Computed values

Task: estimate the r²SCAN+rVV10 result for one NO molecule in hydrogenated amorphous silicon carbide (a-SiC:H, 42 at.% H, Si40C44H60 cell) (in one cell's bottleneck window, ringed by 9 silicon and 9 carbon atoms, centered 1.84 Å from the nearest atom of the unperturbed matrix, closest approach 1.84 Å between nitrogen and hydrogen) (remark: the glass is a bond-switching model; the search can miss sites where the gas takes an electron or reacts; for the intact gas, which may also react with the glass).
Answer: length of the diffusive jump over the energy barrier 1.6 angstrom, greatest start-to-end displacement of an atom of the glass matrix in the activated hop 1.6 angstrom, activation energy for that single hop out of the shallower well (coarser computational settings) 1.03 eV and saddle-point energy of that single hop relative to its lower-energy endpoint (lower-precision settings) 1.41 eV

Q: What does HISS give for an N vacancy near the Si3N4/polar-Al0.25Ga0.75N interfaces (Si3N4/Al0.25Ga0.75N interface #2 (N-polar, (000-1)), 5.3 Å on the amorphous Si3N4 side, bonded to 3 Si) (remark: one site in one model; a metastable level in HSE06; a lower state of another sort isn't counted; the same calculation in HSE06 missed its lab check)?
A: The ε(0/-1) − E_VBM, Al0.25Ga0.75N is 3.39 eV.

Task: estimate the PBEsol on r²SCAN geometries result for Mo on Al's site (1.9 Å into the amorphous Al2O3 from the electrode's outer plane; nearest its centre are Mo at 0.0 Å, O at 2.0 Å and O at 2.1 Å) in a stack of amorphous Al2O3 layer between (110)-oriented molybdenum electrodes with an additional 6.2 oxygen atoms per square nanometre (remark: atoms' shifts narrowly missed their lab check; one small model of the interface; the stack has a lower, rebuilt form; includes a wider rearrangement of the stack).
Answer: initial-state Mo 3d XPS shift produced by the defect at a single atomic site 2.8 Å from its center -0.25 eV, initial-state Mo 3d XPS shift produced by the defect at a single atomic site 3.0 Å from its center -0.04 eV, initial-state Al 2p XPS shift produced by the defect at a single atomic site 3.1 Å from its center -0.37 eV, initial-state Al 2p XPS shift produced by the defect at a single atomic site 3.2 Å from its center -0.45 eV, defect-induced initial-state Al 2p binding-energy shift averaged over 2 atoms 3.4 Å from the defect center -0.29 eV and initial-state O 1s core-level shift (CLS) in binding energy due to the defect for a single atom at 3.4 Å from its centre (lower in value of 2 inequivalent sites there) -0.41 eV

Task: estimate the LAK on r²SCAN geometries result for a Ga atom (bonded to 4 O; 2.80 Å from the defect) at interstitial H (charge -1; as a hydroxyl; nearest metals Ga at 2.5 Å, Ga at 2.6 Å, Zn at 2.6 Å, Ga at 2.8 Å and Zn at 2.9 Å) in a-InGaZnO4 (cooling rate 270 K/ps) (remark: such values missed their lab check; a learned potential made the glass; it may ionize in a larger cell; metals trap two of the electrons, and in HSE06 such forms are almost never as stable as charge +1).
Answer: ⁷¹Ga C_Q -18.0 MHz

Task: estimate the HSE06 result for a Ge dangling bond back-bonded to three Ge atoms near the HfO2/Ge(001) interface (0.7 Å into the Ge from interface 2, the lower (001) face of Ge against HfO2, total charge +1, reaction: Ge-H + H in a bond of the channel → bare Ge + H2) (remark: one path at one site in one model; an end point may not be fully relaxed; may include a change elsewhere in the stack; more than one step, with one saddle converged; not checked against measurements).
Answer: transition-state energy relative to the isolated neutral dangling bond, gas-phase H2 and a hole at the Ge valence-band maximum 0.97 eV

Q: What does LC-ωPBE-D3(BJ)/SMD//B3LYP-D4 give for germanium-silicon bond oxidation by an aqueous etchant of H2O2 plus HCl in the Ge(SiH3)(OH)2-SiH3 cluster used to model SiGe (multi-step oxidation pathway, 3 extra explicit waters, 1 mol L⁻¹ pre-associated etchant) (remark: this method missed its lab check)?
A: The Gibbs free energy of the reactant complex relative to the separated reactants at 25 °C is -0.4 kJ mol⁻¹, the Gibbs energy of the first transition state relative to the separated reactants (Si-O forms, Ge-Si breaks and 2 H transfers, 25 °C) is 93.5 kJ/mol, the intermediate-state free energy ΔG measured from the separate reactants at 25 °C (bond ruptured, nothing bound in its place) is 32.1 kJ mol⁻¹, the Gibbs energy of the second transition state relative to the separated reactants (Ge-O forms, O-O breaks and 2 H transfers, 25 °C) is 112.2 kJ/mol and the Gibbs free energy of the product complex relative to the separated reactants at 25 °C is -440.9 kJ mol⁻¹.

Task: estimate the r²SCAN+rVV10 result for the reaction Si-O + HCl → Si-Cl + H-O of one molecule with one Si-O bond in phosphosilicate glass (P/Si molar ratio 0.125, simulated as Si32P4O74) (for the bond with the lowest-energy transition state found) (remark: barely checked against measurements; the glass is a bond-switching model; probably about 0.2 eV too low, to judge by coupled cluster on molecules).
Answer: E_act with respect to the molecule's most favorable state next to the bond 0.95 eV

Task: estimate the harmonic transition-state theory on r²SCAN+rVV10//rev-vdW-DF2 result for NH3* + F* → NH2* + HF* on Si-terminated CoSi2(111) (remark: the same calculation in rev-vdW-DF2 missed its lab check on barriers).
Answer: log10 of the reverse rate constant in s⁻¹ at 300 °C, per site at unit coverages 9.1

Task: estimate the HSE06 + transition-state theory with a kT/h prefactor result for Si_3≡Si• near SiO2 on Si0.75Ge0.25(001) strained to the Si lattice (0.8 Å into the Si0.75Ge0.25 from interface 2, total charge 0, reaction: Si• + HCl → Si-Cl + H) (remark: one path at one site in one model; the released atom ends up bonded, not free; not checked against measurements).
Answer: log₁₀ of the forward reaction rate (s⁻¹) including zero-point energy at 125 °C 9.4, log₁₀ of the forward reaction rate (s⁻¹) including zero-point energy at 400 °C 11.1, log10 kr (s⁻¹, ZPE-corrected, T = 125 °C) -1.1 and log10 kr (s⁻¹, ZPE-corrected, T = 400 °C) 4.9

Q: What does r²SCAN+rVV10 give for (001)-oriented o-ZrO2 (Pca2_1) between two shorted LaNiO3(001) electrodes terminated by NiO2 planes (8 cation planes thick, cubic perovskite LaNiO3 strained to fit the film, abrupt single-domain model, polarization counted from cubic fluorite) (remark: not checked against measurements; the electrode is strained by up to 5.7%; an electrode reconstructed)?
A: The perpendicular strain ε⊥ at the centre of the film, measured from bulk with the same in-plane lattice is -0.1 %.

Task: estimate the HSE06-D3(BJ)//r²SCAN+rVV10 result for the reaction Sr(acac)* + F* → Sr vacancy + SrF(acac)(g) at a top Sr atom (originally bonded to 7 F) on SrF2(111) (1.29 nm² cell) (remark: not checked against measurements).
Answer: etch product desorption energy 5.78 eV

Task: estimate the r²SCAN+rVV10 result for an unsupported 4-cation-layer slab model of the (0001) surface of α-Al2O3 (corundum, R-3c) (hkl relative to a 4.8 Å × 4.8 Å × 13.0 Å cell, unpassivated) (remark: not checked against measurements).
Answer: effective coordination number in cation layer 1 from the surface, averaged over both faces 4.3 and effective coordination number in cation layer 2 from the surface, averaged over both faces 5.9

Q: What does DD-RSH-CAM give for Nb substituting for Te in alpha-TeO2 in No. 92?
A: The shortest Nb–O bond length, q = +1 is 1.75 angstrom, the Nb dopant offset from the lattice site at q = +1 is 0.24 angstrom, the shortest Nb–O bond length, q = -1 is 1.77 angstrom and the Nb dopant offset from the lattice site at q = -1 is 0.14 angstrom.

Task: estimate the LDA on r²SCAN+rVV10 geometries result for an unsupported 6-cation-layer ZrO2 (010) slab cleaved from the antipolar Pbca phase (indexed with a = 10.1 Å, b = 5.3 Å, c = 5.1 Å, coverage of 5 H2O per 51 Å² on each surface) (remark: not checked against measurements).
Answer: E_form from bulk monoclinic P21/c and free molecular H2O at 0 K -161.3 meV per cation and parent-crystal ΔE vs. bulk monoclinic (P21/c) 26.4 meV per cation

Task: estimate the HSE06 on r²SCAN geometries result for an O atom (neighbours Zn at 1.89 Å (which has 3 O), Zn at 1.99 Å (3 O), Zn at 1.99 Å (4 O), Zn at 2.05 Å (4 O); 2.97 Å from the defect) at an O vacancy (charge +1; the missing O was bonded to 5 Zn; nearest metals Zn at 2.2 Å, Zn at 2.2 Å, Zn at 2.3 Å, Zn at 2.4 Å and Zn at 2.7 Å) in amorphous gallium-zinc oxide (1:5 Ga:Zn) (remark: not checked against measurements; a learned potential made the glass; it may ionize in a larger cell; this form is never the stable one in HSE06).
Answer: isotropic ¹⁷O hyperfine constant a_iso -83.0 MHz, oxygen-17 principal hyperfine parameter A of smallest magnitude -73.0 MHz, principal value of A(¹⁷O) with the second-largest magnitude -74.0 MHz and largest-magnitude principal value of the ¹⁷O hyperfine tensor -102 MHz

Task: estimate the optB88-vdW on rev-vdW-DF2 geometries result for an ordered monolayer of the aminosilane C8H21NSi (O-H* + R-SiMe2(NMe2) → O-SiMe2R* + HNMe2, R = butyl) on hydroxylated α-quartz SiO2(0001) (9.7 geminal silanols/nm²) (remark: this kind of calculation missed its lab check).
Answer: grafting density giving the lowest per-molecule energy (of 1.95, 2.44 and 3.25) 1.95 molecules/nm²

Task: estimate the HSE06 on r²SCAN+rVV10 geometries result for a 180° domain wall of (010) orientation in Hf0.821Y0.089Nb0.089O2 in its polar orthorhombic Pca2_1 structure (tetragonal component switched, polar layers matched across the boundary, locally orthorhombic Pbca, one sample of random alloy disorder on 168 sites) (remark: not checked against measurements).
Answer: wall energy -14 mJ/m² and mean barrier for the wall to move one step, held flat (with oxygen crossing the cation plane) 297 mJ/m²

Task: estimate the harmonic transition-state theory on rev-vdW-DF2 result for dissociation of adsorbed HF into F* and H* on Ru(0001) at a F precoverage of 9.8 nm⁻² (surface cell area 1.02 nm²) (remark: this method missed its lab check on clean surfaces' barriers; the barrier may be too high, as the path starts above the reactants' lowest state; the layer rearranges into a higher form than its reference, and a lower one may exist).
Answer: log10 of the reverse rate constant in s⁻¹ at 300 °C, per site at unit coverages 3.3 and log10 of the reactive uptake coefficient at 300 °C, excluding site blocking by the layer -9.5

Q: What does r²SCAN ΔSCF give for Sb on a lattice site next to Zn on a lattice site in diamond cubic Si in No. 227 (charge -1, atom: Si with 1 Zn at 2.32 Å and 3 Si at 2.33 to 2.34 Å, 2.3 Å from the defect) (remark: such values missed their lab check; one k-point can split like atoms by about 0.3 eV; the frozen core may make Si's shifts 10 to 20% too large)?
A: The Si 2p XPS chemical shift relative to the defect-free host is -1.00 eV, the Si 2p initial-state CLS vs. defect-free bulk is -0.98 eV and the final-state relaxation contribution to the Si 2p BE shift from the perfect-lattice value is -0.02 eV.

Q: What does PBEsol give for the band of the O-H stretch of OH bonded to Ga (6 modes per cell) on GaAs(110), with one OH on each top Ga and one H on each top As (1.4 nm² cell)?
A: The average bond length for the stretching mode is 0.974 angstrom.

Task: estimate the ωB97X-D3(BJ) result for the gas-phase encounter complex of HN(CH3)2 and Si(O)(OSiH3)3 leading to CH3NHCH2 and Si(OH)(OSiH3)3 (doublet; second reactant: a molecular model of a non-bridging oxygen, which is an Si-O radical; surface modeled: silica).
Answer: entropy minus the summed entropies of the isolated reactants, all at 1 bar and 298 K -186.0 J/(mol K), length of the additional N-O bond between the two reactants 2.13 angstrom, Mayer bond index of the additional N–O bond joining the two reactants 0.36, Hirshfeld partial charge summed over the first reactant's atoms 0.41 e and net spin population (α − β) on the first reactant moiety 0.52

Task: estimate the a collision-limit estimate on r²SCAN-D4//PBE0-D3(BJ) result for the gas-phase reaction PCl5 → PCl4 + Cl (remark: not checked against measurements).
Answer: log10 of an upper bound on the high-pressure rate constant in s⁻¹ at 200 °C -5.7, log10 of an upper bound on the high-pressure rate constant in s⁻¹ at 300 °C -1.5 and log10 of an upper bound on the high-pressure rate constant in s⁻¹ at 400 °C 1.4

Q: What does r²SCAN+rVV10 give for Hf0.5Zr0.5O2, non-polar orthorhombic phase (Pbcn), W on 6.25% and compensating vacancies on 3.12% of cation sites (no applied stress, one SQS realization with cell contents Zr15Hf14W2O64) (remark: not checked against measurements)?
A: The energy relative to the polar orthorhombic Pca2_1 phase is 68.0 meV per formula unit.

Task: estimate the r²SCAN-D4//ωB97X-D3(BJ) result for gaseous WCl3(OH)⁻ (quartet, anion of: trichloro(hydroxo)tungsten) (remark: the doublet is spin-contaminated, so the true gap may differ much).
Answer: electronic spin-state splitting E_doublet − E_quartet 0.28 eV